DFT results

formula, space group, case, functional, V/N [Å3/atom]
Cr2Ir, Cmcm, -1.5% biaxial strain in the (001) plane, DFT (PBEsol), 12.2
ordered TiW0.5Mo0.5Co4, P3m1, pressurized to 1.5 GPa, MACE-MPA-0 (machine-learned potential), 12.2